According to AM05, an atomically thin sheet of VReS4 (biaxially strained in plane by +1%) has a conduction-band effective mass of 0.52 m_e.

At the DFT (PBEsol) level, Na2TaNbO6 (space group No. 146) shows a conduction-band effective mass of 0.61 m_e.